DFT results

formula, symmetry, functional, result
Cs2Ce2SnSe6, C2/m, r²SCAN+rVV10, computed smallest direct gap 0.50 eV; computed electronic band gap Eg with SOC included 0.43 eV
MnP4O12, P21/c, r²SCAN+U, electric field gradient Vzz at Mn -1.72 ×10²¹ V/m²; EFG asymmetry (Mn) 0.78; absolute value of eQV_zz/h at the manganese nucleus 13.7 MHz; highest Mn NQR frequency 3.76 MHz